Q: What does LDA give for As_P (3-fold site) in Mg₂LaZnP₃ (space group P6₃/mmc) (site fraction 1/18)?
A: The calculated largest spacing between adjacent energy levels near the Fermi level is 0.549 eV and the calculated HOMO-LUMO energy gap ΔE_HL is 0.549 eV.

Q: What does r²SCAN+rVV10 give for Sc₃Co₂Al₄ (space group P6̄)?
A: The density of states within about 0.4 eV of the Fermi energy is 0.480 states/eV per atom, the degree of spin polarisation around E_F is -5.51 % and the max. atomic spin moment m_s is 0.719 μ_B.

Q: What does r²SCAN+rVV10+SOC give for C_P in Hg₂GeSiP₄ (space group I4̄) (site fraction 1/20) (remark: doubtful: it includes the strain energy of another functional's geometry)?
A: The ΔE_sub is 2.56 eV.

Task: estimate the HSEsol result for v_Sn⁰ (5-fold site) in Sr₂Rh₄Sn₃Bi (space group P4̄m2) (supercell size: 30 atoms).
Answer: density of states within about 0.4 eV of the Fermi energy 0.407 states/eV per atom

Task: estimate the r²SCAN result for Ag3AsSe4 (space group Pmn21).
Answer: calculated smallest valence-to-conduction band gap at the same k-point 0.344 eV

Task: estimate the r²SCAN result for v_Ni⁰ (site 2 of 2) in Ni₄Ag₃In₃ (space group P3̄m1) (supercell size: 30 atoms).
Answer: avg. 1NN radial relaxation around the defect (+ outward, − inward) -0.015 Å and maximum host-atom displacement Δr_max 0.248 Å

Q: What does PET-OMAD-S (machine-learned potential) give for Cu_Pd in BaPdGa₆ (space group P4/mmm) (site fraction 1/4)?
A: The ΔE_sub is 1.19 eV.

Task: estimate the Stillinger-Weber (force field) result for Zn₃Cd₂S₄Se (space group P1).
Answer: incompressibility 72 GPa

Task: estimate the PBEsol result for Zr4RhGa (space group I422).
Answer: enthalpy of formation -0.53 eV per atom

Task: estimate the PBEsol result for Ta₇Cr₆ (space group R3̄m).
Answer: second-order elastic constant C33 337.9 GPa, second-order elastic constant C44 70.86 GPa, Poisson's ratio (Voigt–Reuss–Hill average) 0.354, v_L (polycrystal) 5.009 km/s, v_t (polycrystal) 2.384 km/s and elastic Debye temperature θ_D 324.6 K

Task: estimate the PBEsol result for a neutral I vacancy in Rb2MnI6 (space group Fm-3m) (36-atom cell) (remark: doubtful: the moment doesn't fit the electron count, so bands are partly filled on this k-mesh).
Answer: net spin magnetisation per cell 13.23 μ_B and max. atomic spin moment m_s 3.665 μ_B

Q: What does r²SCAN give for a neutral Se interstitial in CsNaSe (space group P4/nmm) (24-atom cell)?
A: The maximum host-atom displacement Δr_max is 0.925 Å.